Calculated properties

ωB97M-V/SMD//B3LYP-D4 run on aqueous Ti-O scission with HF₂⁻ as the etching species (Ti(OH)₃-OTi(OH)₃ cluster for TiO₂), 2 additional explicit waters, etchant concentration 1 mol/L, via initial coordination of the entering group to the metal (remark: this method missed its lab check; includes the metal's uptake of water; the metal may hold too few waters; forms with a further bridge, which can be much lower, were left out) finished: E_elec(PC) rel. to isolated reactants = -111.8 kJ mol⁻¹
HSE run on regular Si-N bond at the nitrogen-treated SiO₂/4H-SiC interface, polar faces, 0.3 Å into the amorphous SiO2 from interface 1, the Si face, (0001), of 4H-SiC against nitrided SiO2, total charge 0, reaction: Si-N + HF → Si-F + H-N (remark: one path at one site in one model; an end point may not be fully relaxed; the path dips below its start; not checked against measurements) finished: ΔE_IS vs. neutral site + HF(g) = 0.64 eV
harmonic transition-state theory on r2SCAN+rVV10//rev-vdW-DF2 run on decomposition of SiH₃CH₃* to CH₃* + SiH₃* on C54-structured TiSi₂(111) with Si termination and a precoverage of 8.8 Br/nm², A = 1.36 nm² (remark: the same calculation in rev-vdW-DF2 missed its lab check on clean surfaces' barriers; the surface itself rearranges; an adsorbed state may be short-lived; the layer has a lower arrangement that the search missed; the search may have missed a lower arrangement of the layer; may include a further rebuilding of the surface; the layer is metastable; only an estimate, as no saddle converged) finished: decadic logarithm of the forward rate coefficient in s⁻¹ at 200 °C = -15.7, decadic logarithm of the forward rate coefficient in s⁻¹ at 300 °C = -11.4, decadic logarithm of the forward rate coefficient in s⁻¹ at 400 °C = -8.4
CCSD(T)//ωB97X-D3(BJ) run on the gas-phase dissociative ionization e⁻ + Se(NHMe)(NEtMe) → Se(NHMe)⁺ + NEtMe + 2 e⁻ (remark: not checked against measurements) finished: reaction threshold energy from thermochemistry at 0 K = 9.90 eV